Computed values

Crystal, Method, Remark, "Change in enthalpy on reaction, ΔH, at 298 K [eV]"
reaction IrCp(CO)2(g) + 1/2 H2(g) → Ir(s) + CpH(g) + 2 CO(g), ωB97M-V with measured sublimation enthalpies, this method missed its lab check, 0.71
tungsten growth reaction WBr5(gas) + 5/3 Al(CH3)3(gas) → W(solid) + 5/3 AlBr3(gas) + 5/2 C2H6(gas), ωB97M(2) with measured sublimation enthalpies, the same calculation in ωB97M-V missed its lab check, -5.78